Calculated properties

Within a mean-field microkinetic model on RPBE//rev-vdW-DF2 (worse than guessing on published processes), thermal Ru ALD on Ru(10-11) using (ethylbenzene)(1,3-butadiene)Ru(0) and HCOOH (doses: 10 Pa for 2 s then 100 Pa for 10 s, with 5 s purges, PhEt: ethylbenzene) (remark: this model missed its lab check; the precursor already loosens a ligand as it lands; the model has no sink for the precursor's carbon, so any that stays limits growth; self-limited growth) is found to have a net Ru deposition per ALD cycle at 400 °C of 5.3 atoms/nm².
Within hybrid DFT (HSE06), a hydrogen-on-fluorine substitution (H_F) in orthorhombic yttrium trifluoride (Wyckoff site 8d, coordinated by 3 Y and 8 F at an average distance of 2.55 Å) (remark: the host's gap may be too narrow) is found to have an E(0/2+) - E_VBM of 4.96 eV and an E_CBM - E(0/2+) of 5.27 eV.
C on O's site next to C on O's site in α-Al2O3 [R-3c] (charge -1, spin 1/2, about C1 symmetry, nucleus: Al with 3 O at 1.79 to 1.84 Å and 2 C at 1.93 to 1.95 Å, 1.95 Å from the atom with the most spin) was studied in PBEsol on HSE06 geometries, where its ²⁷Al nuclear quadrupole coupling constant (NQCC) equals -11.9 MHz and its net unpaired spin inside the atomic Voronoi polyhedron equals 0.095 electrons.
the dissociation of adsorbed H2O2 into 2 adsorbed OH on Mo(110) with 3.6 preadsorbed PF3 per nm² (cell cross-section 1.12 nm^2) was studied in rev-vdW-DF2 (remark: this method missed its lab check on clean surfaces' barriers; a lower path, on which other bonds change too, may exist; no saddle, as the path falls straight to the products; a reactant or product has no intact minimum), where its maximum energy along the proposed path relative to the separately adsorbed products equals 5.58 eV and its apparent barrier along the proposed path, referenced to the gas-phase reactant equals -1.01 eV.
Within HSE06 on r2SCAN geometries, an O atom (neighbours Zn at 2.02 Å (which has 4 O), Zn at 2.02 Å (4 O), Zn at 2.05 Å (4 O), In at 2.15 Å (5 O); 1.66 Å from the defect) at an O vacancy (charge +2; the missing O was bonded to 1 In and 3 Zn; nearest metals Zn at 1.8 Å, In at 2.5 Å, Zn at 2.5 Å, Zn at 2.6 Å and In at 3.3 Å) in amorphous InZnO_x (In/Zn = 1/2) (remark: such values missed their lab check; a learned potential made the glass; includes a lasting rearrangement of the glass) is found to have a C_Q (e²qQ/h) of ¹⁷O of -2.75 MHz and an asymmetry parameter of the nuclear quadrupole interaction of 0.71.
Within ωB97X-D3(BJ), the gas-phase reaction of Ru(CH2CHCH2)2(cod) with SiH4 giving Ru(CH2CHCH2)(SiH3)(cod) and CH3CHCH2 (cod: 1,5-cyclooctadiene) is found to have a ΔSr(T = 298 K, P = 1 bar) of 69.4 J/(mol K) and a reaction zero-point energy change ΔE_ZPE of -0.8 kJ mol⁻¹.
Within DFT (r2SCAN), an O atom (bonded to 1 In and 3 Zn; 3.90 Å from the defect) at an O vacancy holding two H (charge +2; as one H on metal and a hydroxyl; the missing O was bonded to 4 Zn; nearest metals Zn at 1.9 Å, Zn at 1.9 Å, Zn at 2.1 Å, Zn at 3.2 Å and Zn at 3.4 Å) in amorphous InZnO_x (In/Zn = 1/3) (remark: not checked against measurements; a learned potential made the glass; without the cell's charged background, about 0.2 eV higher per unit of positive charge; with the core hole its sign may differ) is found to have an O 1s XPS binding energy shift (initial-state approximation) referenced to the mean of all O sites in the defect-free film of 0.43 eV and an O 1s BE shift (initial state only, same atom, defective minus pristine) of -0.06 eV.
Within HSE06 on r2SCAN geometries, a Ga atom (bonded to 4 O; 2.67 Å from the defect) at an O vacancy (charge +2; the missing O was bonded to 2 Ga and 1 Zn; nearest metals Zn at 2.2 Å, Ga at 2.7 Å, Ga at 3.3 Å, Ga at 3.5 Å and Zn at 3.5 Å) in amorphous GaZnO_x (Ga/Zn = 2/1) (remark: such values missed their lab check; a learned potential made the glass) is found to have a ⁷¹Ga quadrupole coupling C_Q (eQV_zz/h) of -15.2 MHz.
Within LAK on r2SCAN geometries, Ga-site-doped GaN (P63mc, [Ti]/([Ti]+[Ga]) = 2.78%, N_Ti = 1.2×10²¹ cm⁻³) (periodic neutral doping, host r2SCAN lattice, single mirror plane at the site, without spin-orbit coupling) (remark: not checked against measurements; another form is close in energy, and other methods may prefer it; dopant states pin the Fermi level, so the carrier count is an estimate) is found to have a centroid of the minority-spin Ti d resonance in the conduction band, measured from the valence band maximum of 4.89 eV, an E − EV at the bottom of the minority-spin Ti d conduction-band level of 4.26 eV, a maximum energy of the minority-spin Ti d level within the conduction band above the VBM of 5.45 eV, an occupancy of the minority-spin Ti d level in the conduction band of 0.0 % and a localisation on Ti of the minority-spin Ti d level resonant in the conduction band of 58 %.
Cu on Y's site in cubic Y2O3 [Ia-3] (charge +1, spin 1/2, on the Y site with 6 O at a mean 2.28 Å, about C1 symmetry, nucleus: Cu with 4 O at 1.86 to 1.91 Å, part of the defect, 3.23 Å from the atom with the most spin) was studied in PBEsol on HSE06 geometries (remark: not checked against measurements), where its nuclear quadrupole coupling constant e²qQ/h of ⁶³Cu equals 76.2 MHz.
the third transition state in the aqueous cleavage of the Si-N bond of Si(OSi(OH)3)(OH)2-NHSiH3 (a cluster model of nitride with silica on it) by water (helped by NH3) (3 further explicit waters, etchant at 1 mol/L, associative path; at this point: Si-N breaks) was studied in B3LYP-D4/C-PCM, where its distance between the central Si and the leaving N equals 2.382 Å and its imag. freq. (abs. value) equals 161 cm⁻¹.
An unsupported (110) film with a thickness of 2.94 nm, made of MoSi2 (moly disilicide) [I4/mmm, No. 139] (13 layers of atoms, upper face decorated with ordered hydrogen adatoms at an areal density of 5.6 nm⁻²) was studied in PBEsol on rescaled r2SCAN geometries (remark: not checked against measurements), where its hydrogen adsorption energy ΔE_ads per adatom (referenced to ½ H2, negative if favorable, without zero-point correction) equals -0.37 eV.